{"compound": "scission of surface-bound SiF(CH3)2 into surface-bound SiFCH3 and CH3 on Ru(0001)", "method": "r2SCAN+rVV10//rev-vdW-DF2", "remark": "not checked against measurements", "energy change of the surface reaction, each species adsorbed on its own [eV]": -0.46}
{"compound": "reaction Mo(Cp)* → Mo* + (Cp)* on Mo(111)", "method": "optB88-vdW//rev-vdW-DF2", "remark": "this method puts whole depositions too far uphill", "energy change of the surface reaction, each species adsorbed on its own [eV]": 0.47}
{"compound": "methyl-functionalized amorphous SiO2 (model of SiOCH) with 2.8 Si-CH3/nm² and 1.4 OH/nm²", "system": "reaction [C3H8Si]H* + RuO4 → [C3H8Si]ORuO2(OH)* at a full inhibitor layer of (dimethylamino)trimethylsilane (bound by SiMe3(NMe2) + H* → SiC3H9* + C2H7N; 0.7 per nm²), surface cell area 1.45 nm²", "method": "ωB97M-V//r2SCAN+rVV10", "remark": "not checked against measurements; one patch of a glass that a learned potential made; the slab may have a lower form", "final-state energy with products adsorbed, relative to reactants at infinite separation [eV]": -2.06}
{"compound": "reaction cod* → cyclo[CCH2CH2CHCHCH2CH2CH]* + H* on Rh(211)", "system": "cod: 1,5-cyclooctadiene", "method": "r2SCAN+rVV10//rev-vdW-DF2", "remark": "not checked against measurements; the slab's lower magnetic state isn't used", "energy change of the surface reaction, each species adsorbed on its own [eV]": -0.31}
{"compound": "cyclo[C(CH2CH3)(SiCl)CHCHCHCH]* ⟶ cyclo[C(CH2CH3)(Si)CHCHCHCH]* + Cl* on NiSi2(111) with Si termination", "method": "RPBE//rev-vdW-DF2", "remark": "not checked against measurements", "energy change of the surface reaction, each species adsorbed on its own [eV]": -0.04}
{"compound": "reaction NiCp2* → Ni(cyclo[CCHCHCHCH])(Cp)* + H* on Ni-terminated δ-Ni2Si(100) (axes b < a < c)", "method": "r2SCAN+rVV10//rev-vdW-DF2", "remark": "this method puts whole depositions too far uphill", "energy change of the surface reaction, each species adsorbed on its own [eV]": -2.51}
{"compound": "fluorosilicate glass (SiOF) with 7% F (modelled as Si36F8O68)", "system": "reaction Si-F + H2O → Si-OH + HF of one molecule with one Si-F bond, at one 1.58 Å bond picked as typical, with the attacked Si bonded to F at 1.58, O at 1.60, O at 1.61 and O at 1.61 Å, and the leaving F to 1 Si", "method": "PBE0-D3(BJ) on r2SCAN+rVV10 geometries", "remark": "the same calculation in r2SCAN+rVV10 missed its lab check on reaction energies; the glass is a bond-switching model", "overall reaction energy from the separated molecule and glass to the reacted glass and gaseous by-product (negative if exothermic) [eV]": 0.26}
{"compound": "bare W(110) slab", "system": "reaction C6H13S* + H2O → HexSH + OH* at a full inhibitor layer of hexanethiol (bound by HexSH → C6H13S* + ½ H2; 6.1 per nm²), surface cell area 1.48 nm²", "method": "RPBE//r2SCAN+rVV10", "remark": "r2SCAN+rVV10 missed its lab check on layers' densities and losses; the reference surface relaxed to a lower form", "final-state energy with products adsorbed, relative to reactants at infinite separation [eV]": 1.38, "energy of the separated products relative to the separated reactants [eV]": -0.25, "E_des of the gaseous product [eV]": -1.63}